Computed values

According to PBE+D3(BJ), HgCdSTe (space group R3m) (at 2 GPa) has a volume per atom of 28.9 A^3/atom.

According to DFT-PBEsol, RbZn$_{4}$As$_{3}$ (space group #123) has an enthalpy of formation of -0.26 eV atom⁻¹.

At the DFT-PBEsol level, AlGa$_{3}$O$_{6}$ (space group #8) shows a mean nearest-neighbor separation of 1.836 Å, a cell length a of 12.20 Å, a lattice constant b of 3.025 Å, a c lattice constant of 5.767 Å and a ⟨d⟩ from the Al site to its 6 NNs of 2.202 Å.

At the DFT (LDA) level, Al$_{4}$PAs$_{3}$ (space group #156) shows a v$_{t}$ (polycrystal) of 3.514 km s⁻¹ and a Θ$_{D}$ (elastic) of 417.1 K.